Q: What does r2SCAN+rVV10 give for monoclinic C4H16ClI5N8S4 in P21/c?
A: The ⟨V_Bader⟩(C) is 6.4 Å3, the ⟨V_Bader⟩(H) is 3.0 Å3, the ⟨V_Bader⟩(N) is 16.9 Å3, the ⟨V_Bader⟩(S) is 25.0 Å3, the ⟨V_Bader⟩(I) is 51.0 Å3 and the ⟨V_Bader⟩(Cl) is 31.8 Å3.